Within TASK, H_i point defect near the interface of a-HfO2 on a-SiO2 (amorphous SiO2 layer, 2.5 Å away from interface 2, bonded to 1 oxygen when the charge is +1 and to 1 silicon when it is -1) (remark: one site in one model; a metastable level in HSE06; includes a wider rearrangement of the stack; the H stays a proton, with its electrons on the stack's own atoms; the same calculation in HSE06 missed its lab check) is found to have a transition level above valence band of amorphous HfO2 (+1/0) of 4.45 eV.
O vacancy near the amorphous HfO2/amorphous Al2O3 interface (a-Al2O3 side, 1.0 Å from interface 2, local coordination 2 Al + 1 Hf) was studied in TASK (remark: one site in one model; a metastable level in HSE06; the same calculation in HSE06 missed its lab check), where its transition level above valence band of amorphous HfO2 (+1/0) equals 2.68 eV.